First-principles data

Ag solute at the Σ5(310)[001] STGB in bcc Mo, Mo-site substitution, d = 1.2 Å from the GB plane, GB area per solute 0.78 nm² / r²SCAN (remark: this method missed its lab check) / solute binding energy relative to a substitutional site in bulk Mo, negative if bound: -0.63 eV